crystal; symmetry; system; method; result
alpha-Al2O3; R-3c; Mg on Al's site next to N on O's site, charge +1, C1 symmetry, atom: the defect's Mg, with 5 O and 1 N as neighbours; r2SCAN meta-GGA; "single-atom (Einstein) wavenumber (stiffest axis, with all other atoms held) 574 cm-1; single-atom (Einstein) wavenumber (middle axis, with all other atoms held) 408 cm-1; single-atom (Einstein) wavenumber (softest axis, with all other atoms held) 369 cm-1"
sinoite (Si2N2O); -; P_{Si}–F_{O} center, charge 0, C1 symmetry, atom: the defect's F, with 1 Si as neighbours; HSE06 at r²SCAN's lattice; single-atom (Einstein) wavenumber (stiffest axis, with all other atoms held) 722 cm-1
c-BN; -; Mg_{B}–C_{N} center, charge 0, C3v symmetry, atom: the defect's C, with 3 B and 1 Mg as neighbours; RPBE at r²SCAN's lattice; single-atom (Einstein) wavenumber (stiffest axis, with all other atoms held) 938 cm-1
monoclinic HfO2; P21/c; Ta on Hf's site next to interstitial H, charge -1, C1 symmetry, atom: the defect's H, with 1 Ta, 3 O and 1 Hf as neighbours; r2SCAN meta-GGA; "single-atom (Einstein) wavenumber (stiffest axis, with all other atoms held) 1761 cm-1; single-atom (Einstein) wavenumber (middle axis, with all other atoms held) 1273 cm-1; single-atom (Einstein) wavenumber (softest axis, with all other atoms held) 941 cm-1"
4H-SiC; P6_3mc; point defect Al_{Si}, 4H polytype, charge -1, C3v symmetry, atom: the defect's Al, with 4 C as neighbours; HSE06 at r²SCAN's lattice; single-atom (Einstein) wavenumber (stiffest axis, with all other atoms held) 451 cm-1
HfZrO4; Pc; Y_{Hf}–C_{O} center, polar orthorhombic phase, Hf and Zr in alternate (001) planes, charge +1, at a 3-fold site of O, C1 symmetry, atom: the defect's C, with 2 O and 2 Zr as neighbours; r2SCAN meta-GGA; "single-atom (Einstein) wavenumber (stiffest axis, with all other atoms held) 869 cm-1; single-atom (Einstein) wavenumber (middle axis, with all other atoms held) 573 cm-1; single-atom (Einstein) wavenumber (softest axis, with all other atoms held) 532 cm-1"
cubic Y2O3; -; Si_{Y}–N_{O} center, charge +1, C1 symmetry, atom: the defect's N, with 1 Si, 3 Y and 8 O as neighbours; r2SCAN meta-GGA; "single-atom (Einstein) wavenumber (stiffest axis, with all other atoms held) 628 cm-1; single-atom (Einstein) wavenumber (middle axis, with all other atoms held) 337 cm-1; single-atom (Einstein) wavenumber (softest axis, with all other atoms held) 306 cm-1"
wurtzite GaN; -; Li_{i}–Fe_{Ga} center, charge 0, Cs symmetry, atom: the defect's Li, with 3 N, 5 Ga and 1 Fe as neighbours; r2SCAN meta-GGA; "single-atom (Einstein) wavenumber (stiffest axis, with all other atoms held) 678 cm-1; single-atom (Einstein) wavenumber (middle axis, with all other atoms held) 536 cm-1; single-atom (Einstein) wavenumber (softest axis, with all other atoms held) 459 cm-1"
beta-Ga2O3; C2/m; Al on Ga's site next to interstitial O, charge 0, at a 6-fold site of Ga and a 3-fold site of O, C1 symmetry, atom: the defect's O, with 1 O and 1 Ga as neighbours; r2SCAN meta-GGA; "single-atom (Einstein) wavenumber (stiffest axis, with all other atoms held) 752 cm-1; single-atom (Einstein) wavenumber (middle axis, with all other atoms held) 450 cm-1; single-atom (Einstein) wavenumber (softest axis, with all other atoms held) 238 cm-1"
wurtzite AlN; P63mc; B on Al's site next to interstitial N, charge +2, Cs symmetry, atom: the defect's B, with 3 N as neighbours; r2SCAN meta-GGA; "single-atom (Einstein) wavenumber (stiffest axis, with all other atoms held) 1024 cm-1; single-atom (Einstein) wavenumber (middle axis, with all other atoms held) 950 cm-1; single-atom (Einstein) wavenumber (softest axis, with all other atoms held) 642 cm-1"
zinc-blende AlAs; F-43m; H_{i}–C_{As} center, charge -2, C2v symmetry, atom: the defect's C, with 4 Al as neighbours; r2SCAN meta-GGA; "single-atom (Einstein) wavenumber (stiffest axis, with all other atoms held) 656 cm-1; single-atom (Einstein) wavenumber (middle axis, with all other atoms held) 621 cm-1; single-atom (Einstein) wavenumber (softest axis, with all other atoms held) 495 cm-1"
C-type Sc2O3; -; V_{Sc}–Al_{Sc} center, charge 0, C1 symmetry, atom: the defect's Al, with 5 O as neighbours; r2SCAN meta-GGA; "single-atom (Einstein) wavenumber (stiffest axis, with all other atoms held) 477 cm-1; single-atom (Einstein) wavenumber (middle axis, with all other atoms held) 449 cm-1; single-atom (Einstein) wavenumber (softest axis, with all other atoms held) 350 cm-1"